Computed values

| Compound | System | Functional | Remark | Interaction energy (1.5 Å apart) [eV] | Interaction energy (1.6 Å apart) [eV] | Interaction energy (1.8 Å apart) [eV] | Interaction energy (2 Å apart) [eV] |
|---|---|---|---|---|---|---|---|
| V + Br system (two neutral atoms in free space) | lowest state found, E(AB) − E(A) − E(B) | scalar-relativistic r2SCAN | not checked against measurements; r2SCAN's free V atom has a configuration that isn't the lowest in CCSD(T) | 11.54 | 6.072 | -0.155 | -2.845 |